First-principles data

monoclinic zirconia, osmium at the zirconium position (Os_{Zr}), charge +2, spin 1, about C1 symmetry, nucleus: Os with 7 O at 1.88 to 2.10 Å, part of the defect and with the most spin; r²SCAN on HSE06 geometries; site spin magnetisation (Voronoi-cell integration): 1.269 electrons
Ca adatom on free-standing 1L 1H-TaS2 with one top-face S atom exchanged for O; r²SCAN+rVV10 on rev-vdW-DF2 geometries (remark: not checked against measurements; noisy, as this method makes the sheet falsely magnetic); energy barrier for penetration through the sheet from above, measured from the landing site: 5.66 eV; bottom-to-top penetration barrier (E_b) from the as-landed adsorbed state: 5.15 eV
beta-Si3N4 (0001) surface, 6.0 NH2/nm² + 6.0 NH/nm², reaction N-H* + V(NMe2)4 → N-V(NMe2)3* + HNMe2 (first ligand exchange), lateral cell area of 1.50 nm²; HSE06-D3(BJ)//r²SCAN+rVV10 (remark: r2SCAN+rVV10 missed its lab check on barriers); transition-state energy relative to the adsorbed state: 1.45 eV; apparent barrier referenced to separated reactants: 0.76 eV; E_b,rev referenced to the adsorbed products: 0.19 eV
pristine bixbyite In2O3(111), band of the antisymmetric In-O stretch of O bonded to Hf and three In (mixed with the In-O stretch of O bonded to Hf and two In; one mode per cell) at the reacting site after the step HfCl4 → HfCl3* + Cl*, A_cell = 1.8 nm²; rev-vdW-DF2 (remark: such values missed their lab check in r2SCAN+rVV10; the product may have lower forms; less sure, as it couples to atoms that were held); harmonic frequency ω: 450 1/cm